DFT results

At the LDA (VWN) level, the V-Pt compound V5Pt in Cmmm shows an electronic DOS in a window of about ±0.4 eV centered on the Fermi energy of 0.916 states/eV per atom.